Simulation summary

When F(O) (site 5 of 6) in MgZnSnO4 in Cm, no. 8 (site fraction 1/16) is calculated with HSE06 (remark: doubtful: it includes the strain energy of another functional's geometry), the energy of substitution is 0.30 eV. When neutral H(i) in TiMn2Pt in P4/mmm, no. 123 (32-atom supercell) is calculated with PBEsol, the DOS near EF (about ±0.4 eV) is 1.062 states/eV per atom, the cell spin magnetic moment is 0.013 Bohr magnetons and the largest atomic spin magnetic moment is 2.813 Bohr magnetons. When Mo6C2AsP in Amm2, no. 38 is calculated with r2SCAN, the formation energy is -0.18 eV atom⁻¹. We ran HSE06 on neutral Co(Ru) in RuCo2AlC in P4/mmm, no. 123 (relative to the pure elements, supercell of 30 atoms) (remark: doubtful: it includes the strain energy of another functional's geometry) and found that its E_form is 0.36 eV.